| formula | case | functional | remark | quadrupole coupling C_Q of ¹⁷O [MHz] | field-gradient asymmetry η |
|---|---|---|---|---|---|
| amorphous InGaZnO4 of low density (4.75 g/cm³) | O atom (bonded to 2 In and 1 Ga; to 3 In and 1 Ga without the defect; 2.69 Å from the defect) at an O vacancy holding two H (charge 0; as two H on metals; the missing O was bonded to 2 In and 1 Ga; nearest metals Ga at 1.9 Å, In at 2.3 Å, In at 2.3 Å, In at 3.5 Å and Zn at 4.0 Å) | r²SCAN | such values missed their lab check; a learned potential made the glass | 4.29 | 0.86 |